PET-OMat-S+D3(BJ) (machine-learned potential) predicts that orthorhombic Cd₄Hg₂SeSTe₄ (C222, #21) (+1% equibiaxial strain in (001), other strain components zero) has an energy relative to the unstrained cell of 1.797 meV/atom and a mean in-plane stress, positive in tension of 0.869 GPa.
PET-OMat-S (machine-learned potential) gives trigonal ScGaAl₂O₆ (P3̄m1, #164) (+3% axial strain along [0001] at fixed cross-section) an energy relative to the unstrained cell of 8.802 meV/atom and a uniaxial stress, positive in tension of 8.806 GPa.
PET-MAD-S 1.6 (machine-learned potential) predicts that a freestanding sheet of SnZnSe₂ (+1.2% in-plane biaxial strain) has an energy relative to the unstrained cell of 2.657 meV/atom and a mean in-plane stress, positive in tension of 0.997 N/m.
MACE-MPA-0 (machine-learned potential) gives tetragonal LuYTl₆ (P4/mmm, #123) ([100], [001] shear strain component = +3%) an energy relative to the unstrained cell of 1.897 meV/atom and a shear stress of 0.757 GPa.
r²SCAN-L predicts that Ti3AlN (Pm-3m) (+3.6% uniaxial strain along [001]) (remark: doubtful) has an energy relative to the unstrained cell of 0.548 meV/atom.
CHGNet 0.3.0 (machine-learned potential) gives KUCuS3 (Cmcm) (+1.5% uniaxial strain along [001]) an energy relative to the unstrained cell of 0.790 meV/atom and a uniaxial stress, positive in tension of 0.706 GPa.
DFT-r2SCAN predicts that tetragonal Li₄UO₅ (I4/m, #87) (+2.25% equibiaxial strain in (001), other strain components zero) has an energy relative to the unstrained cell of 5.306 meV/atom and a mean in-plane stress, positive in tension of 3.482 GPa.
DFT-r2SCAN predicts that hexagonal Ta₄AuC₂As (P6̄m2, #187) (biaxial ε∥ = -1.6%, (0001) plane) has an energy relative to the unstrained cell of 8.695 meV/atom and a mean in-plane stress, positive in tension of -5.220 GPa.
DFT-PBEsol gives tetragonal YbLa₂O₄I (P4/mmm, #123) (biaxial ε∥ = +1%, (001) plane) (remark: 4f levels left out) an energy relative to the unstrained cell of 2.108 meV/atom and a mean in-plane stress, positive in tension of 1.919 GPa.
PET-OMAD-S (machine-learned potential) gives tetragonal V₅Se₄ (I4/m, #87) (uniaxial strain ε = +3% along [100]) an energy relative to the unstrained cell of 5.688 meV/atom and a uniaxial stress, positive in tension of 3.948 GPa.
MACE-MPA-0 (machine-learned potential) gives tetragonal CdZn₄O₅ (I4/mmm, #139) (biaxial ε∥ = +1%, (001) plane) an energy relative to the unstrained cell of 1.104 meV/atom and a mean in-plane stress, positive in tension of 1.567 GPa.
PET-MAD-S 1.6 (machine-learned potential) gives monoclinic NiPd₇B₄ (Cm, #8) (uniaxial strain ε = -1.6% along [001]) an energy relative to the unstrained cell of 1.893 meV/atom and a uniaxial stress, positive in tension of -3.031 GPa.
MACE-MPA-0 (machine-learned potential) predicts that Pd3In7 (Im-3m) (-1.2% uniaxial strain along [001]) has an energy relative to the unstrained cell of 0.933 meV/atom and a uniaxial stress, positive in tension of -1.128 GPa.
PET-MAD-S 1.6 (machine-learned potential) gives orthorhombic LiMgIr₄Sn₄ (Pmm2, #25) (biaxial ε∥ = +1.5%, (001) plane) an energy relative to the unstrained cell of 4.776 meV/atom and a mean in-plane stress, positive in tension of 2.693 GPa.
DFT-HSE06 predicts that tetragonal La₄Ni₆Au₂SiGe₇ (I4̄2m, #121) (biaxial ε∥ = +2%, (001) plane) (remark: doubtful) has an energy relative to the unstrained cell of 7.305 meV/atom.
SevenNet-l3i5 (machine-learned potential) gives TaNbWMo (F-43m) (+0.75% uniaxial strain along [001]) an energy relative to the unstrained cell of 0.417 meV/atom and a uniaxial stress, positive in tension of 1.042 GPa.
SevenNet-0 (machine-learned potential) predicts that orthorhombic Ta₂SnSe₄ (Imm2, #44) (+3.6% equibiaxial strain in (100), other strain components zero) has an energy relative to the unstrained cell of 16.79 meV/atom and a mean in-plane stress, positive in tension of 2.647 GPa.
GFN1-xTB (tight binding) gives ST12 Ge (biaxial ε∥ = +1.5%, (100) plane) an energy relative to the unstrained cell of 3.664 meV/atom and a mean in-plane stress, positive in tension of 1.699 GPa.
r²SCAN+rVV10 predicts that graphite (C) (P6₃/mmc, #194) ([112̄0], [0001] shear strain component = +3%) has an energy relative to the unstrained cell of 0.127 meV/atom and a shear stress of 0.156 GPa.
SevenNet-0 (machine-learned potential) gives Mg2Sc2Li (I4/mmm) (+1% biaxial strain in the (100) plane) an energy relative to the unstrained cell of 0.382 meV/atom and a mean in-plane stress, positive in tension of 0.300 GPa.
DFT-PBEsol predicts that orthorhombic Li₁₂As₂BiP (Imm2, #44) (uniaxial strain ε = -3.6% along [010]) has an energy relative to the unstrained cell of 6.669 meV/atom and a uniaxial stress, positive in tension of -3.670 GPa.
DFT-r2SCAN gives rhombohedral Hg₄ZnSeTe₄ (R3m, #160) (+1% axial strain along [0001] at fixed cross-section) an energy relative to the unstrained cell of 0.673 meV/atom and a uniaxial stress, positive in tension of 0.723 GPa.
DFT-PBEsol gives tetragonal FeIrPt₆ (I4/mmm, #139) (biaxial ε∥ = -1%, (001) plane) an energy relative to the unstrained cell of 3.837 meV/atom and a mean in-plane stress, positive in tension of -4.145 GPa.
PET-OMat-S (machine-learned potential) predicts that monoclinic NiAg₅In₄ (C2/m, #12) (biaxial ε∥ = +2.4%, (001) plane) has an energy relative to the unstrained cell of 5.888 meV/atom and a mean in-plane stress, positive in tension of 1.802 GPa.
PET-MAD-S 1.6 (machine-learned potential) predicts that monoclinic BaAgN (C2/c, #15) (uniaxial strain ε = -1.2% along [010]) has an energy relative to the unstrained cell of 0.657 meV/atom and a uniaxial stress, positive in tension of -0.731 GPa.
DFT-r2SCAN predicts that orthorhombic Ba₂WO₅ (Pnma, #62) (+1.5% equibiaxial strain in (001), other strain components zero) has an energy relative to the unstrained cell of 3.521 meV/atom and a mean in-plane stress, positive in tension of 2.752 GPa.
PET-OMAD-S (machine-learned potential) predicts that hexagonal La₂Pt₈NiPd (P6/mmm, #191) (biaxial ε∥ = -2%, (101̄0) plane) has an energy relative to the unstrained cell of 12.80 meV/atom and a mean in-plane stress, positive in tension of -5.807 GPa.
DFT-r2SCAN gives tetragonal Ga₃Al₂As₅ (I4̄m2, #119) (+2% equibiaxial strain in (001), other strain components zero) an energy relative to the unstrained cell of 8.996 meV/atom and a mean in-plane stress, positive in tension of 3.111 GPa.
DFT-PBEsol gives Chevrel-phase Mo₃Te₄ (+2% axial strain along [0001] at fixed cross-section) an energy relative to the unstrained cell of 1.692 meV/atom and a uniaxial stress, positive in tension of 1.095 GPa.
PET-OMat-S (machine-learned potential) gives monoclinic CsRbNa₂Cd₂O₄ (C2, #5) (+2.4% equibiaxial strain in (001), other strain components zero) an energy relative to the unstrained cell of 6.541 meV/atom and a mean in-plane stress, positive in tension of 2.090 GPa.
rVV10 gives hexagonal VPd₃ (P6₃/mmc, #194) (biaxial ε∥ = -0.75%, (0001) plane) an energy relative to the unstrained cell of 1.745 meV/atom and a mean in-plane stress, positive in tension of -2.565 GPa.
PET-OMAD-S (machine-learned potential) gives tetragonal LaPd₂Al₂ (P4/nmm, #129) (biaxial ε∥ = +0.5%, (001) plane) an energy relative to the unstrained cell of 0.264 meV/atom and a mean in-plane stress, positive in tension of 0.437 GPa.